Computed values

crystal; space group; system; theory; result
thortveitite-type In2Ge2O7; -; -; r2SCAN's bands fitted to HSE06's (with spin-orbit coupling); HSE06+SOC band gap of the bands used 3.86 eV
cubic Hf3N4; I-43d; -; HSE06 with spin-orbit coupling where it matters, at 300 K; HSE06 electron DOS mass 0.63 m_0
Cu6MnTaS8; F-43m, cubic; -; DFT (r2SCAN); "theoretical density 4.48 g/cc; energy above the lowest-energy combination of other phases 20 meV per atom; cohesive energy of the solid 4.23 eV/atom"
SiTe2; C2/c, monoclinic; temperature: 600, bands: hse06, carriers: electrons, doping: 19; r2SCAN's bands fitted to HSE06's (with spin-orbit coupling); HSE06+SOC band gap of the bands used 1.08 eV